Simulation summary

Task: estimate the TASK result for orthorhombic ordered Sc0.25Al0.75N (Amm2, no. 38) (ordered variant in C2).
Answer: median optical excitation energy 8.944 eV

Q: What does MS-PBEl give for monoclinic O2Y (C2/m, no. 12)?
A: The median optical excitation energy is 9.546 eV.

Task: estimate the AK13 result for gamma-germanium(IV) nitride (Fd-3m, no. 227).
Answer: median optical excitation energy 8.732 eV

Task: estimate the PBEsol result for orthorhombic Ba3F2Sn (Cmcm, no. 63) (under an applied pressure of 1 GPa).
Answer: median optical excitation energy 1.903 eV

Task: estimate the r2SCAN result for tetragonal As2CK2 (I4/mmm, no. 139) (remark: doubtful: it relaxed to a cell whose proportions differ from the given one's by over 8%).
Answer: median optical excitation energy 2.931 eV

Q: What does r2SCAN+D3(BJ) give for monoclinic ordered In0.5Al0.5Cl3 (C2, no. 5) (+1.5% [100] uniaxial strain)?
A: The median optical excitation energy is 10.07 eV, the E_strain is 0.666 meV/atom and the uniaxial normal stress (compression negative) is 0.713 GPa.

Q: What does PBEsol give for ZnMoO4 (P2/c)?
A: The median optical excitation energy is 4.954 eV.

Q: What does TASK give for cubic double perovskite strontium aluminum tantalate (+1% [110] uniaxial strain)?
A: The median optical excitation energy is 11.15 eV.

Task: estimate the MS1 result for MgAg2GeSe4 (C2).
Answer: median optical excitation energy 4.699 eV

Q: What does PBEsol give for Li3PO4 (P-43m)?
A: The median optical excitation energy is 12.35 eV.

Q: What does r2SCAN give for rhombohedral Al2S5SeZn3 (R3, no. 146) (biaxial ε∥ = +2%, (0001) plane)?
A: The median optical excitation energy is 6.834 eV, the E_strain is 4.973 meV/atom and the average of the two in-plane principal stresses (tension taken as positive) is 1.916 GPa.

Q: What does HSE06 give for trigonal F6Na2Te (P312, no. 149)?
A: The median optical excitation energy is 9.562 eV.

Task: estimate the r2SCAN+D3(BJ) result for rhombohedral carbon dioxide (R-3c, no. 167) (under an applied pressure of 1 GPa).
Answer: median optical excitation energy 9.927 eV

Task: estimate the TASK result for orthorhombic nitrogen (Immm, no. 71).
Answer: median optical excitation energy 12.96 eV

Q: What does r2SCAN give for trigonal ordered Mg0.5Hg0.25Cd0.25Te (P3m1, no. 156)?
A: The median optical excitation energy is 4.660 eV.

Q: What does PBEsol give for rhombohedral GaO6ScY2 (R-3, no. 148) (in the unit cell of Y2ScAlO6)?
A: The median optical excitation energy is 8.481 eV.

Q: What does PBEsol give for rhombohedral AlB2LuO6 (R-3, no. 148) (biaxial ε∥ = +0.8%, (0001) plane)?
A: The median optical excitation energy is 11.15 eV, the E_strain is 1.389 meV/atom and the average of the two in-plane principal stresses (tension taken as positive) is 3.264 GPa.

Q: What does r2SCAN give for trigonal Cl6Mg2Pb (P-31m, no. 162)?
A: The median optical excitation energy is 9.758 eV.

Task: estimate the HSE06 result for hexagonal Na2S4TaV (P-6m2, no. 187) (remark: doubtful: two programs disagree under PBEsol).
Answer: median optical excitation energy 4.093 eV

Q: What does r2SCAN give for SbGaO2Se (P4mm)?
A: The median optical excitation energy is 4.823 eV.

Q: What does r2SCAN give for tetragonal ordered Cd0.75Mg0.25S0.75Se0.25 (P4/mmm, no. 123)?
A: The median optical excitation energy is 5.170 eV.

Q: What does HSE06 give for orthorhombic perovskite magnesium metatitanate?
A: The median optical excitation energy is 7.608 eV.

Q: What does mTASK give for monoclinic ordered Si1.5Ge0.5C3 (Cm, no. 8) (+2.4% [100] uniaxial strain)?
A: The median optical excitation energy is 8.145 eV.

Q: What does rev-vdW-DF2 give for orthorhombic Se5V2 (Pmmn, no. 59)?
A: The median optical excitation energy is 1.421 eV.